{"compound": "rhombohedral B6C", "space_group": "R-3m, #166", "method": "r2SCAN meta-GGA", "rigidity modulus [GPa]": 170, "Young's modulus [GPa]": 406}
{"compound": "cubic CuNi2O4 (100)", "space_group": "Fd-3m, #227", "method": "r2SCAN meta-GGA", "WF [eV]": 5.3}
{"compound": "cubic Zr3Pd3Sb4", "space_group": "I-43d, #220", "method": "HSE06+D3", "net magnetic moment μ [Bohr magnetons per atom]": 0.0}
{"compound": "FeGa2(PO4)3", "space_group": "C2", "system": "(10-1) surface", "method": "r2SCAN+U", "surface energy γ [J m-2]": 0.8}
{"compound": "antiperovskite Co3SnC", "space_group": "Pm-3m", "method": "r2SCAN meta-GGA", "cell volume per atom [Å³ per atom]": 11}
{"compound": "Sb4Te3", "space_group": "R-3m", "method": "r2SCAN+D4", "cell volume per atom [Å³ per atom]": 32}
{"compound": "monoclinic UGe3", "space_group": "C2/m, #12", "method": "r2SCAN meta-GGA", "net magnetic moment μ [Bohr magnetons per atom]": 0.0}
{"compound": "cubic Gd3SnN", "space_group": "Pm-3m, #221", "method": "r2SCAN meta-GGA", "cell volume per atom [Å³ per atom]": 23}
{"compound": "orthorhombic ordered GaAl2O5", "space_group": "Pnnm, #58", "method": "r2SCAN meta-GGA", "formation enthalpy [eV/atom]": -2.6}
{"compound": "Ti6Ge5", "space_group": "Ibam", "system": "(001) surface", "method": "r2SCAN+rVV10", "WF [eV]": 3.6}
{"compound": "tetragonal Ti3Pd2", "space_group": "P4/mmm, #123", "method": "r2SCAN meta-GGA", "formation enthalpy [eV/atom]": -0.4}
{"compound": "cubic TiW7 (110)", "space_group": "Im-3m, #229", "method": "the study of adsorption in HSE06 (starting from r2SCAN's structures)", "E_ads of CO (HSE06) [eV]": -2.595}